With r²SCAN shifted to the HSE06 gap, we obtain for CaSr2PN (space group P4/mmm) a real part of the refractive index at 589 nm with the electric field perpendicular to c of 3.09 and a refractive index nc at 589 nm of 2.98.

Calculations on CeTe2O6 (space group P2_1/c) with r²SCAN shifted to the HSE06 gap yield a refractive index (589 nm, nearly ⊥ ab plane) of 2.32, a refractive index nb at 589 nm of 2.38 and a refractive index at 589 nm in a direction 5° from the a axis of 2.40.

Calculations on ordered Mg0.8Cd0.2Se (space group P3m1) with r²SCAN+rVV10 shifted to the HSE06 gap yield a real part of the refractive index at 589 nm with the electric field perpendicular to c of 2.26 and a refractive index nc at 589 nm of 2.27.

With r²SCAN+rVV10 shifted to the HSE06 gap, we obtain for Pu2AcK3S6 (space group C2/m) a refractive index (589 nm, nearly ⊥ ab plane) of 2.04, a refractive index at 589 nm in a direction 5° from the a axis of 2.25 and a refractive index nb at 589 nm of 2.28.

With r²SCAN+rVV10 shifted to the HSE06 gap, we obtain for AgBr4Cl (space group P-1) an index of refraction at 29° to the b-axis for a wavelength of 589 nm of 1.86, a refractive index at 589 nm in a direction 47° from the a axis of 2.75 and a principal index of refraction at λ = 589 nm with vibration direction 32° from c of 3.03.

Calculations on FeAuBr4 (space group P-42c) with r²SCAN+U+rVV10 shifted to the HSE06 gap yield a real part of the refractive index at 589 nm with the electric field perpendicular to c of 2.89 and a refractive index nc at 589 nm of 3.28.

With r²SCAN+rVV10 shifted to the HSE06 gap, we obtain for AuRbI3 (space group C2/m) a refractive index nb at 589 nm of 1.32, a refractive index nc at 589 nm of 1.42 and a RI (589 nm, ⊥ bc plane) of 2.33.

Calculations on C14H20O2 (space group P2_1/c) with r²SCAN+rVV10 shifted to the HSE06 gap yield a refractive index nc at 589 nm of 1.57, a refractive index nb at 589 nm of 1.63 and a RI (589 nm, ⊥ bc plane) of 1.89.

Calculations on C6H13ClN2 (space group Cmc21) with r²SCAN+rVV10 shifted to the HSE06 gap yield a refractive index na at 589 nm of 1.65, a refractive index nb at 589 nm of 1.67 and a refractive index nc at 589 nm of 1.66.

Calculations on MnP2O6 (space group C2/c) with r²SCAN+U shifted to the HSE06 gap yield a refractive index at 589 nm in a direction 40° from the a axis of 1.61, a refractive index nb at 589 nm of 1.62 and a principal index of refraction at λ = 589 nm with vibration direction 11° from c of 1.63. When MnP2O6 (amorphous) is measured, the refractive index is 1.577 (at 546.06 nm, melt-quenched glass).

With r²SCAN+rVV10 shifted to the HSE06 gap, we obtain for K2AgPu2S6 (space group C2/m) a refractive index at 589 nm in a direction 8° from the a axis of 2.31, a refractive index nb at 589 nm of 1.91 and a refractive index (589 nm, nearly ⊥ ab plane) of 2.33.

With r²SCAN+U shifted to the HSE06 gap, we obtain for Li2CrVO4 (space group P2/m) a refractive index (589 nm, nearly ⊥ ab plane) of 1.95, a refractive index at 589 nm in a direction 6° from the a axis of 2.13 and a refractive index nb at 589 nm of 2.35.

With r²SCAN+U shifted to the HSE06 gap, we obtain for MnSrO4 (space group P2_1/c) a principal index of refraction at λ = 589 nm with vibration direction 26° from c of 2.24, a refractive index nb at 589 nm of 2.70 and a refractive index at 589 nm in a direction 11° from the a axis of 2.65.

Calculations on Pm2O3 (space group C2/m) with r²SCAN shifted to the HSE06 gap yield a refractive index at 589 nm in a direction 14° from the a axis of 2.01, a principal index of refraction at λ = 589 nm with vibration direction 24° from c of 2.06 and a refractive index nb at 589 nm of 2.06.

With r²SCAN+rVV10 shifted to the HSE06 gap, we obtain for UTlSeS2 (space group Pmmn) a refractive index na at 589 nm of 3.79, a refractive index nb at 589 nm of 3.30 and a refractive index nc at 589 nm of 3.69.

Calculations on ScHgTlBr6 (space group P312) with r²SCAN+rVV10 shifted to the HSE06 gap yield a real part of the refractive index at 589 nm with the electric field perpendicular to c of 2.21 and a refractive index nc at 589 nm of 2.15.

With r²SCAN+rVV10 shifted to the HSE06 gap, we obtain for C13H14N2O3 (space group P-1) a refractive index at 589 nm in a direction 41° from the a axis of 1.52, a principal index of refraction at λ = 589 nm with vibration direction 32° from c of 1.85 and a refractive index at 589 nm in a direction 50° from the a axis of 2.31.

With r²SCAN+rVV10 shifted to the HSE06 gap, we obtain for SnAcRbS4 (space group P2_1/m) a principal index of refraction at λ = 589 nm with vibration direction 31° from c of 2.20, a refractive index nb at 589 nm of 2.24 and a refractive index at 589 nm in a direction 14° from the a axis of 2.29.

Calculations on Cr3GaNa4O8 (space group R-3m) with r²SCAN+U shifted to the HSE06 gap yield a real part of the refractive index at 589 nm with the electric field perpendicular to c of 1.97 and a refractive index nc at 589 nm of 1.83.

With r²SCAN+U shifted to the HSE06 gap, we obtain for Mo5O12F3 (space group P1) a principal index of refraction at λ = 589 nm with vibration direction 30° from c of 1.51, a refractive index at 589 nm in a direction 34° from the a axis of 1.87 and an index of refraction at 48° to the b-axis for a wavelength of 589 nm of 2.46.

Calculations on SnCuNa2Se4 (space group I-4) with r²SCAN+rVV10 shifted to the HSE06 gap yield a real part of the refractive index at 589 nm with the electric field perpendicular to c of 2.63 and a refractive index nc at 589 nm of 2.33.

Calculations on MgCs2H4 (space group Pnma) with r²SCAN shifted to the HSE06 gap yield a refractive index na at 589 nm of 1.72, a refractive index nb at 589 nm of 1.71 and a refractive index nc at 589 nm of 1.71.

Calculations on CuKPO4 (space group P2_1) with r²SCAN shifted to the HSE06 gap yield a refractive index at 589 nm in a direction 43° from the a axis of 1.65, a refractive index nb at 589 nm of 1.70 and a principal index of refraction at λ = 589 nm with vibration direction 40° from c of 1.70.

Calculations on Ag3CrP2O8 (space group C2/m) with r²SCAN+U shifted to the HSE06 gap yield a refractive index (589 nm, nearly ⊥ ab plane) of 1.96, a refractive index at 589 nm in a direction 10° from the a axis of 1.98 and a principal refractive index at 589 nm approximately along b* of 1.99.